First-principles data

[PBEsol] Co₉Ir₂Ni (P6̄2m): mixing energy relative to Co₃Ni and Co₃Ir in the P6̄m2 structure = -30.21 meV/atom, ν (Hill average) = 0.285, longitudinal acoustic velocity (polycrystalline average) = 5.902 km s⁻¹, polycrystalline shear wave velocity = 3.235 km s⁻¹, Debye temperature ΘD from the average sound velocity = 481.0 K